When the (10-12) surface plane of BaGdZn2Ge2 (space group P63/mmc) is calculated with r2SCAN, the surface formation energy is 1.0 J/m².
We ran r2SCAN+rVV10 on the (1 0 1) surface plane of B10F12 (space group I41/a) and found that its surface formation energy is 0.1 J/m².
When the (010) surface of Na5GaGe2 (space group P21/m) is calculated with r2SCAN, the surface formation energy is 0.3 J/m².
When the (3 1 0) surface plane of V8N (space group P42/mnm) is calculated with r2SCAN, the surface formation energy is 3.0 J/m².
When the (021) surface of Y3Rh (space group Pnma) is calculated with r2SCAN, the surface formation energy is 1.1 J/m².
When the (1 1 1) surface plane of CaLaMgTaO6 (space group Pc) is calculated with r2SCAN, the surface formation energy is 1.4 J/m².
When the (0001) surface plane of CaNi3 (space group R-3m) is calculated with r2SCAN, the surface formation energy is 1.2 J/m².
We ran r2SCAN on the (11-23) surface plane of Fe4AlSi3 (space group R3) and found that its surface formation energy is 2.0 J/m².
We ran r2SCAN on the (10-10) surface plane of Ti7Ni3 (space group P63mc) (without spin polarization) and found that its surface formation energy is 1.9 J/m².
When the (0 1 0) surface plane of V3Mo2B6 (space group Cmmm) is calculated with r2SCAN, the surface formation energy is 2.9 J/m².
We ran r2SCAN on the (1 1 0) surface plane of Fe5Co4 (space group I4/mmm) and found that its surface formation energy is 2.6 J/m².
We ran r2SCAN on the (10-10) surface plane of niccolite (NiAs) (without spin polarization) and found that its surface formation energy is 0.9 J/m².